RPBE//rev-vdW-DF2 predicts that ScCp3 adsorbed on Sc/Si-terminated ScSi(010) (axes c < a < b) (remark: the same calculation in rev-vdW-DF2 missed its lab check; an adsorbate's ring lies on the surface, and has nearly left its metal) has an adsorption energy E$_{ads}$ (negative = bound) of -0.08 eV.
r²SCAN+rVV10//rev-vdW-DF2 gives IrH(PF$_{3}$)$_{4}$* on PF$_{3}$-precovered Ir(111), 1.9 PF$_{3}$ nm⁻² (1.61 nm² cell) (remark: the same calculation in rev-vdW-DF2 missed its lab check on clean surfaces; an adsorbed state may be short-lived; only a state on top of the layer, and a chemisorbed one may have been missed) an adsorption energy E$_{ads}$ (negative = bound) of -1.07 eV.
RPBE gives adsorbed PH$_{3}$ on bare Cu(110) (coverage 0.93 per nm², intact) (remark: the same calculation in r2SCAN+rVV10 missed its lab check) an adsorption energy (negative if bound) of -0.48 eV.
r²SCAN+rVV10//rev-vdW-DF2 gives Sc(acac)3 adsorbed on Al/Sc-terminated Al3Sc(111) precovered with 10.3 Sc per nm² (2.03 nm² cell, acac: acetylacetonate) (remark: the same calculation in rev-vdW-DF2 missed its lab check on clean surfaces; the surface itself rearranges; may include the slab's own magnetism; it may split as it lands) an adsorption energy E$_{ads}$ (negative = bound) of -12.17 eV.
RPBE//rev-vdW-DF2 predicts that an additional adsorbed F atom on PtSi(011) (setting b < a < c) with Si termination and a precoverage of 5.7 F per nm² (1.58 nm² cell) (remark: the same calculation in rev-vdW-DF2 missed its lab check on clean surfaces; the surface itself rearranges; the layer rearranges into a lower form than its reference) has an adsorption energy E$_{ads}$ (negative = bound) of -4.17 eV and an adsorption energy difference from the bare surface (positive if weaker) of 1.13 eV.
r²SCAN+rVV10//rev-vdW-DF2 gives CH3CCC(CH3)O adsorbed on Al/Rh-terminated RhAl(110) precovered with 5.9 O per nm² (1.01 nm² cell) (remark: the same calculation in rev-vdW-DF2 missed its lab check on clean surfaces; the surface itself rearranges) an adsorption energy E$_{ads}$ (negative = bound) of -3.50 eV and an adsorption energy difference from the bare surface (positive if weaker) of -0.46 eV.
r²SCAN+rVV10 gives RuCp2 adsorbed on graphite(0001) (coverage 0.77 per nm², intact) (remark: not checked against measurements) an adsorption energy (negative if bound) of -0.55 eV.
rev-vdW-DF2//r²SCAN+rVV10 predicts that trisilylamine adsorbed on chlorinated rutile TiO2(110), with 2.6 terminal Cl and 2.6 bridging Cl per nm² (coverage 0.87 per nm², intact) (remark: not checked against measurements; depends on the slab's thickness; at best metastable, as a reacted form is lower in r2SCAN+rVV10) has an adsorption energy (negative if bound) of -0.79 eV.
HSE06-D3//r²SCAN+rVV10 predicts that HBr adsorption on the bare tetragonal-phase SrTiO$_{3}$(001) slab, SrO termination (coverage 0.83 per nm², intact) (remark: not checked against measurements; the real surface's reconstruction is left out; at best metastable, as a reacted form is lower in r2SCAN+rVV10) has an adsorption energy (negative if bound) of -0.50 eV.
r²SCAN+rVV10//rev-vdW-DF2 predicts that Cl* on Si-terminated TaSi$_{2}$(10-12) with N(CH$_{3}$)$_{2}$* preadsorbed at a coverage of 3.9 nm⁻² (1.53 nm² cell) (remark: the same calculation in rev-vdW-DF2 missed its lab check on clean surfaces) has an adsorption energy E$_{ads}$ (negative = bound) of -3.60 eV and an adsorption energy difference from the bare surface (positive if weaker) of 0.13 eV.
rev-vdW-DF2 predicts that SiH$_{3}$N(CH$_{3}$)$_{2}$ adsorbed on the Cl-precovered Si-terminated C54-TiSi$_{2}$(111) surface (10.3 Cl/nm²) (1.36 nm² cell) (remark: this method missed its lab check on clean surfaces; the surface itself rearranges; the layer rearranges into a lower form than its reference; it may split as it lands; the layer has a lower arrangement that the search missed; may include a further rebuilding of the surface) has an adsorption energy E$_{ads}$ (negative = bound) of -0.50 eV.
r²SCAN+rVV10//rev-vdW-DF2 gives TiI4 adsorbed on an aluminum-terminated Al3Ti(110) slab precovered with 17.9 titanium atoms per nm² (1.4 nm² cell) (remark: the same calculation in rev-vdW-DF2 missed its lab check on clean surfaces; may include the slab's own magnetism; the program warned about an electronic state; it may split as it lands) an adsorption energy E$_{ads}$ (negative = bound) of -7.64 eV and an adsorption energy difference from the bare surface (positive if weaker) of -4.97 eV.
rev-vdW-DF2 gives TaI$_{5}$ on Al-terminated Al$_{3}$Ta(110) with 17.2 H atoms per nm² preadsorbed (1.4 nm² cell) (remark: this method missed its lab check on clean surfaces; the surface itself rearranges; it may split as it lands; the search may have missed a lower arrangement of the layer; may include a further rebuilding of the surface) an adsorption energy E$_{ads}$ (negative = bound) of -1.90 eV.
RPBE-D3//r²SCAN+rVV10 predicts that CH4 adsorbed on GaAs(110), with one OH on each top Ga and one H on each top As (coverage 0.74 per nm², intact) (remark: not checked against measurements; the surface is metastable, as it has a lower form) has an adsorption energy (negative if bound) of -0.16 eV.
RPBE//rev-vdW-DF2 predicts that MoOCl$_{4}$ on Si-terminated Mo$_{3}$Si(110) with 5.2 I atoms per nm² preadsorbed (1.35 nm² cell) (remark: the same calculation in rev-vdW-DF2 missed its lab check on clean surfaces) has an adsorption energy E$_{ads}$ (negative = bound) of -0.47 eV.
RPBE-D3//r²SCAN+rVV10 predicts that PH$_{3}$ on the α-quartz SiO$_{2}$(10-10) surface with a vicinal silanol density of 7.6 per nm² (coverage 0.76 per nm², intact) (remark: the same calculation in r2SCAN+rVV10 missed its lab check) has an adsorption energy (negative if bound) of -0.27 eV.
HSE06-D3//r²SCAN+rVV10 predicts that XeF$_{2}$ on a Ge(100)-(2×1) slab whose dimers each hold one OH and one H, with all OH on the same side of the row (coverage 0.78 per nm², intact) (remark: not checked against measurements; at best metastable, as a reacted form is lower in r2SCAN+rVV10) has an adsorption energy (negative if bound) of -0.46 eV.
r²SCAN+rVV10//rev-vdW-DF2 predicts that surface-bound AlH(CH$_{3}$)$_{2}$ on aluminum-terminated Ni$_{2}$Al$_{3}$(10-11) (remark: the same calculation in rev-vdW-DF2 missed its lab check) has an adsorption energy E$_{ads}$ (negative = bound) of -1.94 eV and a formation energy with Al(s), CH$_{4}$(g) and H$_{2}$(g) as reference states of 0.01 eV.
HSE06-D3//r²SCAN+rVV10 predicts that acetylacetone (enol) adsorbed on AlN(10-10), with one OH on each top Al and one H on each top N (coverage 1.08 per nm², intact) (remark: not checked against measurements; the surface is metastable, as it has a lower form) has an adsorption energy (negative if bound) of -0.66 eV.
rev-vdW-DF2 predicts that AlI$_{3}$ on the Al/Co-terminated (110) surface of CoAl at an initial Cl coverage of 6.6 atoms nm⁻² (0.91 nm² cell) (remark: this method missed its lab check on clean surfaces; the layer rearranges into a higher form than its reference, and a lower one may exist) has an adsorption energy E$_{ads}$ (negative = bound) of -1.58 eV.
rev-vdW-DF2 gives H2O adsorbed on Mo(321) precovered with 2.4 (Cp) per nm² (1.67 nm² cell) (remark: this method missed its lab check on clean surfaces; the layer has a lower arrangement that the search missed) an adsorption energy E$_{ads}$ (negative = bound) of -0.60 eV.
rev-vdW-DF2 gives Al(CH3CH(CH2)CH3)2(hfac) adsorbed on Al/Cu-terminated θ-CuAl2(101) (hfac: hexafluoroacetylacetonate) (remark: this method missed its lab check; the surface itself rearranges) an adsorption energy E$_{ads}$ (negative = bound) of -1.89 eV and a ΔE$_{f}$ (vs. Al(s), CH$_{4}$(g), H$_{2}$O(g), HF(g), H$_{2}$(g)) of 11.15 eV.
rev-vdW-DF2//r²SCAN+rVV10 predicts that Ti(OiPr)4 adsorbed on hydroxylated bixbyite In2O3(111), with 3.4 bridging OH per nm² (coverage 0.56 per nm², intact) (remark: not checked against measurements) has an adsorption energy (negative if bound) of -1.81 eV.
rev-vdW-DF2//r²SCAN+rVV10 predicts that Hf(NMe2)4 adsorbed on fluorinated hexagonal La2O3(0001), with 15.0 F per nm² (coverage 0.83 per nm², intact) (remark: not checked against measurements; one of several forms of this termination; the surface is metastable, as it has a lower form) has an adsorption energy (negative if bound) of -1.51 eV.